HSE06 hybrid DFT run on intermetallic Ta4Ru (space group C2/m) finished: calculated band gap = 0.00 eV
DFT (PBEsol) run on intermetallic La2Ni2In (space group P4/mbm), (100)-oriented surface, 3.8 Å thick finished: density of states N(E) averaged over approximately E_F ± 0.2 eV = 0.768 states/eV per atom
r2SCAN meta-GGA run on Ti6Al2PN (space group C2/m) finished: average distance between N and its 6 nearest neighbours = 2.099 Å, average distance between P and its 6 nearest neighbours = 2.348 Å
HSE06 hybrid DFT run on NaLiZnTe2 (sodium lithium zinc telluride) (space group P3m1), (11-20)-oriented surface, 13.3 Å thick finished: average nearest-neighbor distance = 2.739 Å, film thickness measured between the outermost atomic centers = 11.84 Å, shortest interatomic distance = 2.552 Å
LAK run on calcite-type iron borate finished: largest single-site spin moment (m_max) = 4.162 Bohr magnetons; vs experiment: ordered moment = 4.7 μB (for Fe, 77 K)
r2SCAN meta-GGA run on BeAg2SiTe4 (space group I-4), substitutional Sn on the Si site (SnSi), 1 out of 4 finished: energy of substitution = -0.24 eV
PET-MAD-S 1.6 (machine-learned potential) run on intermetallic Pt7Ag2 (space group P-31m) finished: elastic modulus C44 = 29.90 GPa, Hill-averaged Poisson ratio = 0.384, aggregate compressional wave velocity V_P = 3.769 km/s, transverse acoustic velocity v_T in polycrystalline form = 1.636 km/s, elastic Debye temperature θ_D = 219.4 K
HISS run on Sc5N4 (scandium nitride) (space group R-3m), neutral Sc-site vacancy (VSc) (site 1 of 3), simulation box of 36 atoms finished: density of states N(E) averaged over approximately E_F ± 0.4 eV = 0.258 states/eV per atom
HISS run on Ti2FeIr2PdZnGa (space group I212121) finished: calculated band gap = 0.00 eV
PET-OMat-S+D3(BJ) (machine-learned potential) run on LiAuP2 (lithium gold phosphide) (space group Cc), substitutional Pd on the Au site (PdAu), 1 out of 10 finished: energy of substitution = -0.08 eV
HSE06 hybrid DFT run on ZnVO3 (zinc vanadium oxide) (space group P-1), (001)-oriented surface, 19.9 Å thick finished: calculated band gap = 2.95 eV
HSE06 hybrid DFT run on In2Ga3P5 (space group I-4m2), (100) surface, 4.0 Å film finished: average nearest-neighbor distance = 2.349 Å, film thickness measured between the outermost atomic centers = 2.861 Å, shortest interatomic distance = 2.278 Å